According to r2SCAN meta-GGA, RbAu2Tl2 (space group C2/m, #12) has a plasma frequency of 3.70 eV, a rms Fermi velocity of 6.17 ×10⁵ m/s, a resistivity times mean free path of 25.4 ×10⁻¹⁶ Ω m², a lowest plasma frequency of 2.86 eV, a highest plasma frequency of 4.28 eV and a resistivity times mean free path along best axis of 20.5 ×10⁻¹⁶ Ω m². According to r2SCAN meta-GGA, MgTiZn2 (space group P4/mmm, #123) has a plasma frequency of 4.78 eV, a rms Fermi velocity of 6.39 ×10⁵ m/s, a resistivity times mean free path of 14.8 ×10⁻¹⁶ Ω m², a lowest plasma frequency of 4.25 eV, a highest plasma frequency of 5.02 eV and a resistivity times mean free path along best axis of 13.6 ×10⁻¹⁶ Ω m². At the r2SCAN meta-GGA level, HfTaCr4 (space group F-43m) shows a plasma frequency of 4.49 eV, a rms Fermi velocity of 4.57 ×10⁵ m/s and a resistivity times mean free path of 11.4 ×10⁻¹⁶ Ω m². At the r²SCAN+rVV10 level, Ba2Y3Te6 (space group C2/m) shows a plasma frequency of 2.33 eV, a rms Fermi velocity of 5.00 ×10⁵ m/s, a resistivity times mean free path of 46.5 ×10⁻¹⁶ Ω m², a lowest plasma frequency of 2.07 eV, a highest plasma frequency of 2.47 eV and a resistivity times mean free path along best axis of 41.4 ×10⁻¹⁶ Ω m². According to r²SCAN+rVV10, In3SnSe4 (space group I4/mmm, #139) has a plasma frequency of 4.78 eV, a rms Fermi velocity of 7.24 ×10⁵ m/s, a resistivity times mean free path of 17.0 ×10⁻¹⁶ Ω m², a lowest plasma frequency of 4.54 eV, a highest plasma frequency of 4.89 eV and a resistivity times mean free path along best axis of 16.2 ×10⁻¹⁶ Ω m². According to r²SCAN+rVV10, RhHfTe4 (space group P2/m, #10) has a plasma frequency of 2.70 eV, a rms Fermi velocity of 4.44 ×10⁵ m/s, a resistivity times mean free path of 32.0 ×10⁻¹⁶ Ω m², a lowest plasma frequency of 1.06 eV, a highest plasma frequency of 3.72 eV and a resistivity times mean free path along best axis of 18.3 ×10⁻¹⁶ Ω m². At the r2SCAN meta-GGA level, Ti2CrB6 (space group P6/mmm, #191) shows a plasma frequency of 3.26 eV, a rms Fermi velocity of 4.29 ×10⁵ m/s, a resistivity times mean free path of 21.6 ×10⁻¹⁶ Ω m², a lowest plasma frequency of 3.20 eV, a highest plasma frequency of 3.36 eV and a resistivity times mean free path along best axis of 20.4 ×10⁻¹⁶ Ω m². According to r2SCAN meta-GGA, Ba2Pt4Sn3Bi (space group P-4m2, #115) has a plasma frequency of 3.91 eV, a rms Fermi velocity of 5.29 ×10⁵ m/s, a resistivity times mean free path of 18.6 ×10⁻¹⁶ Ω m², a lowest plasma frequency of 2.31 eV, a highest plasma frequency of 4.50 eV and a resistivity times mean free path along best axis of 13.7 ×10⁻¹⁶ Ω m². At the r2SCAN meta-GGA level, BaSr5Au3 (space group P2/m, #10) shows a plasma frequency of 2.45 eV, a rms Fermi velocity of 4.07 ×10⁵ m/s, a resistivity times mean free path of 35.4 ×10⁻¹⁶ Ω m², a lowest plasma frequency of 2.16 eV, a highest plasma frequency of 2.73 eV and a resistivity times mean free path along best axis of 30.2 ×10⁻¹⁶ Ω m². According to r2SCAN meta-GGA, ThAl (space group Cmcm, #63) has a plasma frequency of 3.08 eV, a rms Fermi velocity of 4.05 ×10⁵ m/s, a resistivity times mean free path of 21.9 ×10⁻¹⁶ Ω m², a lowest plasma frequency of 2.15 eV, a highest plasma frequency of 4.13 eV and a resistivity times mean free path along best axis of 12.3 ×10⁻¹⁶ Ω m². At the r2SCAN meta-GGA level, ordered Zr0.5Ti0.5Co (space group Cmcm, #63) shows a plasma frequency of 4.19 eV, a rms Fermi velocity of 4.31 ×10⁵ m/s, a resistivity times mean free path of 12.8 ×10⁻¹⁶ Ω m², a lowest plasma frequency of 4.00 eV, a highest plasma frequency of 4.30 eV and a resistivity times mean free path along best axis of 12.2 ×10⁻¹⁶ Ω m². At the r2SCAN meta-GGA level, YIr2Al10 (space group Cmcm, #63) shows a plasma frequency of 2.70 eV, a rms Fermi velocity of 3.84 ×10⁵ m/s, a resistivity times mean free path of 28.3 ×10⁻¹⁶ Ω m², a lowest plasma frequency of 2.37 eV, a highest plasma frequency of 2.93 eV and a resistivity times mean free path along best axis of 23.1 ×10⁻¹⁶ Ω m².